DFT results

PBEsol on rescaled r²SCAN geometries gives an unsupported 1.12-nm-thick nanosheet with (100) faces, made of orthorhombic PtSi [Pnma] (16 atomic layers thick, Si surface and Pt subsurface layers on each side, 0.96 Å apart before relaxation) (remark: this method missed its lab check on elements' work functions) an electron work function of 4.99 eV.

rev-vdW-DF2 gives an adlayer of atomic Br on N/Ti-terminated TiN(100) (1.07 nm² cell) a work function at an adsorbate density of 3.7 nm⁻² of 5.65 eV, an average net Bader charge on each adsorbate at 3.7 nm^-2 of -0.53 e, a work function at an adsorbate density of 5.6 nm⁻² of 5.90 eV, an average net Bader charge on each adsorbate at 5.6 nm^-2 of -0.48 e, a work function at an adsorbate density of 6.5 nm⁻² of 5.96 eV and an average net Bader charge on each adsorbate at 6.5 nm^-2 of -0.45 e.

rev-vdW-DF2 gives P adlayer on the Mo(110) surface (surface cell area 1.12 nm²) a work function at an adsorbate density of 8.0 nm⁻² of 5.62 eV, an average net Bader charge on each adsorbate at 8.0 nm^-2 of -0.48 e, a work function at an adsorbate density of 10.7 nm⁻² of 5.48 eV, an average net Bader charge on each adsorbate at 10.7 nm^-2 of -0.40 e, a work function at an adsorbate density of 12.5 nm⁻² of 5.36 eV and an average net Bader charge on each adsorbate at 12.5 nm^-2 of -0.36 e.

rev-vdW-DF2 gives pentane-2,4-dionate on the Rh(211) surface (1.78 nm² cell, acac: acetylacetonate) (remark: a forced packing, past saturation) a work function at an adsorbate density of 4.5 nm⁻² of 3.96 eV and an average net Bader charge on each adsorbate at 4.5 nm^-2 of -0.52 e.

rev-vdW-DF2 predicts that O-adsorbed RhSi(011) (MnP-type, Si-terminated, axes b < a < c) (surface cell area 1.58 nm²) (remark: lies above a mixture of thinner and denser layers in rev-vdW-DF2) has a work function at an adsorbate density of 2.5 nm⁻² of 5.74 eV and an average net Bader charge on each adsorbate at 2.5 nm^-2 of -1.28 e.

RPBE on rescaled r²SCAN geometries predicts that an unsupported 0.61-nm-thick nanosheet with (111) faces, made of cubic CoSi2 [Fm-3m] (6 atomic layers, Si termination top and bottom, bulk-truncated d_12(Si–Co) = 0.77 Å, ordered F adatoms (8.2 nm⁻²) on the top face only) (remark: this method missed its lab check on elements' work functions; may not be converged in k-points) has an average work function of the top and bottom surfaces of 5.44 eV.

rev-vdW-DF2 gives an adsorption layer of CHC on the (021) facet of TiSi2 (C49 phase, silicon termination, cell edges a < c < b) (surface cell area 1.36 nm²) (remark: the surface itself rearranges) a work function at an adsorbate density of 8.8 nm⁻² of 3.80 eV, an average net Bader charge on each adsorbate at 8.8 nm^-2 of -2.23 e, a work function at an adsorbate density of 11.1 nm⁻² of 3.63 eV, an average net Bader charge on each adsorbate at 11.1 nm^-2 of -2.00 e, a work function at an adsorbate density of 14.7 nm⁻² of 3.09 eV and an average net Bader charge on each adsorbate at 14.7 nm^-2 of -1.61 e.

rev-vdW-DF2 predicts that an adlayer of SiH3 on Ru/Si-terminated CsCl-type RuSi(110) (0.97 nm² cell) (remark: the surface itself rearranges) has a work function at an adsorbate density of 7.2 nm⁻² of 4.62 eV, an average net Bader charge on each adsorbate at 7.2 nm^-2 of 0.13 e, a work function at an adsorbate density of 8.2 nm⁻² of 4.83 eV and an average net Bader charge on each adsorbate at 8.2 nm^-2 of 0.10 e.

rev-vdW-DF2 predicts that an adsorbed NH2 layer on Sc/Si-terminated ScSi(010) (lattice constants c < a < b) (surface cell area 1.16 nm²) (remark: the surface itself rearranges) has a work function at an adsorbate density of 8.6 nm⁻² of 2.85 eV, an average net Bader charge on each adsorbate at 8.6 nm^-2 of -0.68 e, a work function at an adsorbate density of 10.3 nm⁻² of 2.74 eV and an average net Bader charge on each adsorbate at 10.3 nm^-2 of -0.66 e.

rev-vdW-DF2 gives an adlayer of chd on Ir(111) (1.61 nm² cell, chd: 1,3-cyclohexadiene) (remark: a forced packing, past saturation) a work function at an adsorbate density of 3.1 nm⁻² of 3.90 eV, an average net Bader charge on each adsorbate at 3.1 nm^-2 of -0.22 e, a work function at an adsorbate density of 5.0 nm⁻² of 3.75 eV and an average net Bader charge on each adsorbate at 5.0 nm^-2 of -0.23 e.

rev-vdW-DF2 predicts that IrSi(011) (Si termination, axes b < a < c) with a CH adlayer (surface cell area 1.57 nm²) (remark: the surface itself rearranges; lies above a mixture of thinner and denser layers in rev-vdW-DF2) has a work function at an adsorbate density of 2.5 nm⁻² of 4.67 eV, an average net Bader charge on each adsorbate at 2.5 nm^-2 of -0.95 e, a work function at an adsorbate density of 5.1 nm⁻² of 4.43 eV and an average net Bader charge on each adsorbate at 5.1 nm^-2 of -1.03 e.

rev-vdW-DF2 predicts that an adlayer of atomic F on W(110) (1.14 nm² cell) has a work function at an adsorbate density of 0.9 nm⁻² of 5.08 eV, an average net Bader charge on each adsorbate at 0.9 nm^-2 of -0.71 e, a work function at an adsorbate density of 2.6 nm⁻² of 5.21 eV, an average net Bader charge on each adsorbate at 2.6 nm^-2 of -0.70 e, a work function at an adsorbate density of 5.3 nm⁻² of 5.38 eV and an average net Bader charge on each adsorbate at 5.3 nm^-2 of -0.70 e.

PBEsol on rescaled r²SCAN geometries gives an unsupported 3.03-nm-thick nanosheet with (111) faces, made of cubic AlIr [Pm-3m] (35 atomic layers, symmetric Al termination) (remark: this method missed its lab check on elements' work functions) an electron work function of 4.76 eV.

rev-vdW-DF2 gives Si-terminated TiSi(210) (lattice parameters b < c < a) covered with atomic oxygen (surface cell area 0.97 nm²) (remark: the surface itself rearranges; at best metastable in rev-vdW-DF2; lies above a mixture of thinner and denser layers in rev-vdW-DF2; may be far too high, as forms that rebuild the surface were set aside) a work function at an adsorbate density of 17.4 nm⁻² of 5.62 eV and an average net Bader charge on each adsorbate at 17.4 nm^-2 of -1.40 e.

r²SCAN+rVV10 gives pseudomorphic Pd on TiN(111), θ_O = 1 ML on the sites of the next N plane (2 ML coverage) (remark: an idealized termination) an E_vac − E_F of 5.22 eV, a shortest distance between the first layer and substrate O atoms of 2.18 Å, a Bader partial charge per atom in the first layer of 0.17 e, a magnitude of the topmost atomic layer's Hirshfeld magnetic moment per atom (spin only) of 0.44 μB and a top-layer d-band center, ε_d − E_F of -1.63 eV.

r²SCAN+rVV10 gives isolated Ag atom on substrate-free 1T-TiS2 single layer with a cross-layer S vacancy pair on nearest-neighbour top and bottom sites (initial adsorption site, periodic layer of 46 atoms per supercell) a Φ (atom side) of 5.44 eV.

r²SCAN+rVV10 gives a coherently strained V film on clean Ti-terminated TiN(111) (1 atomic layer) (remark: the slab's magnetism may be an artefact) an E_vac − E_F of 3.74 eV, a shortest distance between the first layer and substrate Ti atoms of 2.71 Å, a Bader partial charge per atom in the first layer of -0.33 e, a magnitude of the topmost atomic layer's Hirshfeld magnetic moment per atom (spin only) of 2.70 μB and a top-layer d-band center, ε_d − E_F of 1.10 eV.

rev-vdW-DF2 gives atomic N overlayer on the Ni-Si co-terminated (111) face of NiSi (surface cell area 1.16 nm²) a work function at an adsorbate density of 0.9 nm⁻² of 4.99 eV, an average net Bader charge on each adsorbate at 0.9 nm^-2 of -2.14 e, a work function at an adsorbate density of 3.5 nm⁻² of 4.94 eV and an average net Bader charge on each adsorbate at 3.5 nm^-2 of -2.07 e.

DFT (r2SCAN) predicts that an unsupported 1.86-nm-thick nanosheet with (111) faces, made of cubic Cu [Fm-3m] (9 atomic planes, ordered array of 9 O adatoms per nm² on the upper surface) (remark: this method missed its lab check on elements' work functions; magnetic here, unlike the bulk, perhaps spuriously) has an average work function of the top and bottom surfaces of 5.80 eV.

rev-vdW-DF2 predicts that N(CH3)2 adlayer on Si-terminated NbSi2(10-12) (surface cell area 1.53 nm²) has a work function at an adsorbate density of 3.9 nm⁻² of 3.46 eV and an average net Bader charge on each adsorbate at 3.9 nm^-2 of -0.75 e.

DFT (r2SCAN) predicts that an unsupported 1.41-nm-thick nanosheet with (10-10) faces, made of hexagonal Ru [P63/mmc] (12 atomic layers, Ru termination top and bottom, bulk-truncated d_12 = 0.78 Å) (remark: this method missed its lab check on elements' work functions; magnetic here, unlike the bulk, perhaps spuriously) has an electron work function of 4.77 eV.

PBEsol on rescaled r²SCAN geometries predicts that an unsupported 2.27-nm-thick nanosheet with (110) faces, made of tetragonal Si2W [I4/mmm] (10-layer slab) (remark: this method missed its lab check on elements' work functions) has an electron work function of 4.36 eV.

r²SCAN+rVV10 gives bare RuO2(110) (1.18 nm² cell) an E_vac − E_F of 5.67 eV.

rev-vdW-DF2 predicts that atomic Cl overlayer on the Co-Si co-terminated (100) face of CoSi (surface cell area 1.17 nm²) has a work function at an adsorbate density of 0.9 nm⁻² of 4.94 eV, an average net Bader charge on each adsorbate at 0.9 nm^-2 of -0.65 e, a work function at an adsorbate density of 3.4 nm⁻² of 5.38 eV, an average net Bader charge on each adsorbate at 3.4 nm^-2 of -0.63 e, a work function at an adsorbate density of 5.1 nm⁻² of 5.61 eV and an average net Bader charge on each adsorbate at 5.1 nm^-2 of -0.62 e.

DFT (r2SCAN) predicts that a free-standing 0.71 nm thick (111) film of Al3Sc [Pm-3m] (3 atomic layers, with 3.5 Cl atoms/nm² adsorbed in an ordered layer on the top face) (remark: this method missed its lab check on elements' work functions) has an average work function of the top and bottom surfaces of 4.37 eV.

rev-vdW-DF2 predicts that the CH3 adlayer on the Si-terminated (10-11) surface of hexagonal MoSi2 (surface cell area 1.07 nm²) (remark: lies above a mixture of thinner and denser layers in rev-vdW-DF2) has a work function at an adsorbate density of 7.5 nm⁻² of 3.64 eV and an average net Bader charge on each adsorbate at 7.5 nm^-2 of -0.65 e.

r²SCAN on rescaled PBEsol geometries gives a free-standing 0.64 nm thick (10-10) film of Co [P63/mmc] (6 atomic layers, both faces Co-terminated and cut 0.71 Å above the next layer) (remark: this method missed its lab check on elements' work functions) an electron work function of 4.71 eV.

DFT (r2SCAN) gives an unsupported 4.04-nm-thick nanosheet with (111) faces, made of cubic NiSi2 [Fm-3m] (39 atomic layers thick, Si surface and Ni subsurface layers on each side, 0.78 Å apart before relaxation) (remark: this method missed its lab check on elements' work functions) an electron work function of 4.64 eV.

PBEsol on rescaled r²SCAN geometries gives an unsupported 0.84-nm-thick nanosheet with (110) faces, made of cubic AlRu [Pm-3m] (4-layer slab) (remark: this method missed its lab check on elements' work functions) an electron work function of 4.79 eV.

r²SCAN+rVV10 predicts that a fully strained (unrelaxed in-plane) epitaxial Ru layer on Cu(110) (1 atomic layer) has an E_vac − E_F of 4.91 eV, a shortest distance between the first layer and substrate Cu atoms of 2.55 Å, a Bader partial charge per atom in the first layer of -0.08 e, a magnitude of the topmost atomic layer's Hirshfeld magnetic moment per atom (spin only) of 0.68 μB and a top-layer d-band center, ε_d − E_F of -1.26 eV.

r²SCAN+rVV10 predicts that initially bare Pd(110), after adsorbing 2.3 Cl per nm² (0.86 nm² cell) (remark: its electronic state is in doubt; r2SCAN+rVV10's magnetism here may be an artefact; this method missed its lab check on level shifts) has an E_vac − E_F of 5.48 eV and a Φ(modified) − Φ(unmodified) of 0.74 eV.

PBEsol on rescaled r²SCAN geometries predicts that an unsupported 1.15-nm-thick nanosheet with (111) faces, made of cubic Al [Fm-3m] (5 atomic planes, ordered array of 7.3 F adatoms per nm² on the upper surface) (remark: this method missed its lab check on elements' work functions) has an average work function of the top and bottom surfaces of 4.34 eV.